Within HSE06, InAl3 (C2/m) is found to have a calculated band-gap energy of 0.00 eV.

Within r2SCAN+D3(BJ), Zn6ZrO8 (Fm-3m, #225) is found to have a calculated band-gap energy of 1.90 eV.

Within PBEsol, PbO2 (I41/amd) (-3% biaxial strain in the (100) plane) (remark: doubtful: the gap is so narrow that the bands may be crossed or inverted) is found to have a calculated band-gap energy of 0.13 eV. Measurements on unstrained PbO2 (β, P42/mnm) find an optical gap of 1.7 eV.

Within PBEsol, Ta3C2Si (P6_3/mmc, #194) is found to have a calculated band-gap energy of 0.00 eV.

cubic double perovskite Sr2AlTaO6 (biaxial ε∥ = +3%, (110) plane) was studied in r²SCAN, where its calculated band-gap energy equals 3.87 eV.

Within DD-RSH-CAM, tetragonal KN3 is found to have a calculated band-gap energy of 7.91 eV.

Within LDA, V7Re (I4/mmm) is found to have a calculated band-gap energy of 0.00 eV.

ZrNiSi (C2/m, #12) was studied in HSE03, where its calculated band-gap energy equals 0.00 eV.

TeO2 (Fdd2) (+3% shear strain between [100] and [010]) was studied in MVS, where its calculated band-gap energy equals 3.83 eV. When unstrained TeO2 (amorphous) is measured, the optical gap is 3.79 eV (bulk glass).

Ag4Al3 (Immm) (+2% biaxial strain in the (001) plane, other dimensions held) was studied in HSE06, where its calculated band-gap energy equals 0.00 eV.

Within M11-L, 1T-HfS2 is found to have a calculated band-gap energy of 1.37 eV. In the lab, HfS2 (P-3m1) shows a band gap of 1.96 eV.

Within WC, MgCaScIn (F-43m, #216) is found to have a calculated band-gap energy of 0.00 eV.